Simulation summary

We ran r2SCAN meta-GGA on Ca7PbPt24O48 [Cmmm] and found that its bulk elastic modulus is 206 GPa.
When CaLa2Te4 (calcium lanthanum telluride) [I-42d, no. 122] is calculated with r²SCAN+rVV10, the bulk elastic modulus is 49 GPa.